Simulation summary

AgCuN [P6_3/mmc] was studied in PBEsol, where its ρ equals 8.218 g/cm³, its mean nearest-neighbour (NN) spacing equals 2.175 angstrom, its unit cell dimension a equals 3.241 angstrom, its c-axis lattice parameter equals 8.235 angstrom and its Cu-site bond length averaged over the 3 nearest neighbours equals 1.871 angstrom.
AgAuCl2 [R-3m] was studied in PBEsol, where its ρ equals 7.719 g/cm³, its mean nearest-neighbour (NN) spacing equals 2.731 angstrom, its unit cell dimension a equals 3.997 angstrom, its c-axis lattice parameter equals 17.53 angstrom and its Au-site bond length averaged over the 6 nearest neighbours equals 2.731 angstrom.
In experiments on SO2 (phase not stated), the density is 1.928 g/cm³ (82 K). Within PBE+D3(BJ), SO2 [Pmc2_1] is found to have a ρ of 2.455 g/cm³, a mean nearest-neighbour (NN) spacing of 1.537 angstrom, a unit cell dimension a of 4.864 angstrom, a c-axis lattice parameter of 7.744 angstrom and a S-site bond length averaged over the 3 nearest neighbours of 1.616 angstrom.
Ba2TiRuO6 [P4/mmm] was studied in PBE, where its ρ equals 6.640 g/cm³, its mean nearest-neighbour (NN) spacing equals 2.166 angstrom, its unit cell dimension a equals 4.007 angstrom, its c-axis lattice parameter equals 8.092 angstrom and its Ru-site bond length averaged over the 6 nearest neighbours equals 2.021 angstrom.
Within PBEsol, InSc2N3 [P3m1] is found to have a ρ of 4.667 g/cm³, a mean nearest-neighbour (NN) spacing of 2.100 angstrom, a unit cell dimension a of 3.471 angstrom, a c-axis lattice parameter of 8.416 angstrom and a Sc-site bond length averaged over the 4 nearest neighbours of 2.101 angstrom.
Measurements on V2S5 (phase not stated) find a density of 3 g/cm³ (288 to 298 K). Within PBE, V2S5 [I4/mmm] is found to have a ρ of 2.111 g/cm³, a mean nearest-neighbour (NN) spacing of 2.209 angstrom, a unit cell dimension a of 6.147 angstrom, a c-axis lattice parameter of 10.92 angstrom and a minimum V–neighbor distance d_min of 2.157 angstrom.
PbZnSeTe [R3m] was studied in PBEsol, where its ρ equals 7.838 g/cm³, its mean nearest-neighbour (NN) spacing equals 2.839 angstrom, its unit cell dimension a equals 4.131 angstrom, its c-axis lattice parameter equals 20.61 angstrom and its Pb-site bond length averaged over the 6 nearest neighbours equals 3.112 angstrom.
Pb2CuZnO4 [P4/mmm] was studied in PBE, where its ρ equals 7.648 g/cm³, its mean nearest-neighbour (NN) spacing equals 2.043 angstrom, its unit cell dimension a equals 3.861 angstrom, its c-axis lattice parameter equals 8.845 angstrom and its Zn-site bond length averaged over the 2 nearest neighbours equals 1.770 angstrom.
Ta2Ag [P-3m1] was studied in PBE, where its ρ equals 14.25 g/cm³, its mean nearest-neighbour (NN) spacing equals 2.643 angstrom, its unit cell dimension a equals 4.891 angstrom, its c-axis lattice parameter equals 2.643 angstrom and its Ta-site bond length averaged over the 14 nearest neighbours equals 3.071 angstrom.
Within r2SCAN, Pb2SnZrO6 [P4/mmm] is found to have a ρ of 8.548 g/cm³, a unit cell dimension a of 5.813 angstrom and a c-axis lattice parameter of 4.141 angstrom.
Experimentally, Li2S (fluorite, Fm-3m) has a density of 1.63 g/cm³ (X-ray). Li2S [Pn-3m] was studied in PBEsol, where its ρ equals 1.087 g/cm³, its mean nearest-neighbour (NN) spacing equals 2.250 angstrom, its unit cell dimension a equals 5.197 angstrom and its Li-site bond length averaged over the 2 nearest neighbours equals 2.250 angstrom.
Within PBE, 2H-CuInO2 [P6_3/mmc] is found to have a ρ of 6.117 g/cm³, a mean nearest-neighbour (NN) spacing of 1.943 angstrom, a unit cell dimension a of 3.360 angstrom, a c-axis lattice parameter of 11.68 angstrom and a minimum Cu–neighbor distance d_min of 1.852 angstrom.
Within PBE, PdPtZn2 [P4/mmm] is found to have a ρ of 12.34 g/cm³, a mean nearest-neighbour (NN) spacing of 2.666 angstrom, a unit cell dimension a of 3.146 angstrom, a c-axis lattice parameter of 5.878 angstrom and a Pt-site bond length averaged over the 8 nearest neighbours of 2.667 angstrom.
CuCoNi2 [R-3m] was studied in PBEsol, where its ρ equals 9.397 g/cm³, its mean nearest-neighbour (NN) spacing equals 2.441 angstrom, its unit cell dimension a equals 2.462 angstrom, its c-axis lattice parameter equals 24.22 angstrom and its Cu-site bond length averaged over the 12 nearest neighbours equals 2.483 angstrom.
HfZrRe2Si2 [P-62m] was studied in PBE, where its ρ equals 12.06 g/cm³, its mean nearest-neighbour (NN) spacing equals 2.590 angstrom, its unit cell dimension a equals 6.978 angstrom and its c-axis lattice parameter equals 6.838 angstrom.
In experiments on unstrained HgTe (F-43m), the density is 8.17 g/cm³. coloradoite (HgTe) (uniaxially strained by -1.6% along [110]) was studied in PBE, where its ρ equals 7.434 g/cm³, its mean nearest-neighbour (NN) spacing equals 2.875 angstrom, its shortest Te nearest-neighbour distance equals 2.875 angstrom, its largest Te–ligand distance in the first coordination shell equals 2.879 angstrom and its mean lateral strain ε_lat equals 0.524 %.
When GeSSe (β) is measured, the density is 3.6 g/cm³ (after shock compression). GeSSe [P3m1] was studied in PBE+D3(BJ), where its ρ equals 4.888 g/cm³, its mean nearest-neighbour (NN) spacing equals 2.480 angstrom, its unit cell dimension a equals 3.507 angstrom, its c-axis lattice parameter equals 5.858 angstrom and its Ge-site bond length averaged over the 6 nearest neighbours equals 2.495 angstrom.
Within PBEsol, Pb2SnHgTe4 [Imm2] is found to have a ρ of 8.271 g/cm³, a mean nearest-neighbour (NN) spacing of 3.105 angstrom, a unit cell dimension a of 6.296 angstrom, a b of 6.298 angstrom and a c-axis lattice parameter of 25.20 angstrom.
SnF2Br2 [Cmmm] was studied in PBE+D3(BJ), where its ρ equals 3.718 g/cm³, its mean nearest-neighbour (NN) spacing equals 2.257 angstrom, its unit cell dimension a equals 4.241 angstrom, its b equals 15.74 angstrom, its c-axis lattice parameter equals 4.236 angstrom and its Sn-site bond length averaged over the 4 nearest neighbours equals 2.119 angstrom.
SrAl2SnO6 [I-42m] was studied in r2SCAN, where its ρ equals 5.733 g/cm³, its mean nearest-neighbour (NN) spacing equals 1.980 angstrom, its unit cell dimension a equals 5.286 angstrom, its c-axis lattice parameter equals 7.387 angstrom and its Sn-site bond length averaged over the 4 nearest neighbours equals 2.092 angstrom.
AgZn [R-3m] was studied in PBE, where its ρ equals 8.768 g/cm³, its mean nearest-neighbour (NN) spacing equals 2.810 angstrom, its unit cell dimension a equals 2.896 angstrom, its c-axis lattice parameter equals 13.55 angstrom and its minimum Ag–neighbor distance d_min equals 2.810 angstrom.
Within PBEsol, CdInGe [F-43m] is found to have a ρ of 6.850 g/cm³, a mean nearest-neighbour (NN) spacing of 2.869 angstrom, a unit cell dimension a of 6.625 angstrom and a Cd-site bond length averaged over the 4 nearest neighbours of 2.869 angstrom.
Sr2RuHfO6 [I4/m] was studied in PBE, where its ρ equals 6.960 g/cm³, its mean nearest-neighbour (NN) spacing equals 2.138 angstrom, its unit cell dimension a equals 5.685 angstrom, its c-axis lattice parameter equals 8.131 angstrom and its Hf-site bond length averaged over the 6 nearest neighbours equals 2.065 angstrom.
Within rVV10, Ag2CdSnO4 [P4mm] is found to have a ρ of 6.659 g/cm³, a mean nearest-neighbour (NN) spacing of 2.210 angstrom, a unit cell dimension a of 4.268 angstrom, a c-axis lattice parameter of 6.993 angstrom and an Ag-site bond length averaged over the 4 nearest neighbours of 2.186 angstrom.